[HSE06 ΔSCF on r2SCAN+rVV10 geometries] amorphous SiO2 bearing 4.1 silicon-bound CH3 groups per square nanometer, O atom (in CH2O2; bonded to H and C) of reacted HCOOH (turned into C2H5O2 (with CH3 from the slab, on Si)), areal coverage of 0.69 per square nanometer (remark: not checked against measurements; one small patch, and a learned potential made the glass; other products may be lower): core-level O 1s binding-energy shift (relative to O bonded to H and C in gaseous HCOOH) = -2.58 eV
[r2SCAN ΔSCF] non-crystalline In–Ga–Zn oxide with [In]:[Ga]:[Zn] = 1:1:2, O atom (neighbours Zn at 1.89 Å (which has 4 O), Ga at 1.92 Å (4 O), Ga at 1.95 Å (4 O), Zn at 2.09 Å (4 O)), defect-free quenched configuration #6 (remark: not checked against measurements; a learned potential made the glass): core-level O 1s binding-energy shift (relative to its element's mean in the defect-free film) = 1.47 eV
[PBEsol ΔSCF on HSE06 geometries] SiO2/Si(001) (model 3), O atom (bonded to 2 Si at 1.62 to 1.64 Å with an angle of 131°; 3.9 Å from the defect's centre; 1.7 Å into the Si from the interface) at a regular Si-Si bond with added H (charge 0; spin moment 1 μB; 0.5 Å into the Si from the interface) in a stack (remark: atoms' shifts narrowly missed their lab check; one small model of the interface; the mean of any spin-split line; the passivant doesn't stay bonded at the defect; the named bond stays whole, and another breaks): core-level O 1s binding-energy shift (relative to the same atom without the defect) = 0.02 eV
[HSE06 ΔSCF on r2SCAN geometries] non-crystalline In–Ga–Zn oxide with [In]:[Ga]:[Zn] = 2:1:3, O atom (of a hydroxyl; neighbours In at 2.17 Å (which has 6 O), In at 2.28 Å (6 O), In at 2.46 Å (4 O); H at 1.051 Å; 1.05 Å from the defect) at interstitial H (charge -1; as a hydroxyl; nearest metals Zn at 2.4 Å, Zn at 2.5 Å, In at 2.6 Å, In at 2.6 Å and In at 2.7 Å) (remark: a learned potential made the glass; metals trap two of the electrons, and in HSE06 such forms are almost never as stable as charge +1; includes a lasting rearrangement of the glass; without the cell's charged background, about 0.2 eV higher per unit of positive charge): core-level O 1s binding-energy shift (relative to its element's mean in the defect-free film) = 0.41 eV